* Rh₅Ti₃B₂ in P4/mbm, No. 127: r²SCAN energy of formation -0.8 eV per atom
* zinc-blende MnSe in F-43m: r²SCAN bulk modulus 52 GPa